We ran rVV10 on TaNbI6Br2 in C2 and found that its isotropic shear modulus μ (Hill approximation) is 9.72 GPa, its aggregate Young's modulus Y (VRH) is 25.07 GPa, its maximum zone-centre vibrational frequency of the computational cell is 239.3 cm-1, its TaI3Br–NbI3Br mixing energy (C2/m endmembers as reference) is -2.018 meV per atom and its Poisson's ratio (Hill) is 0.290.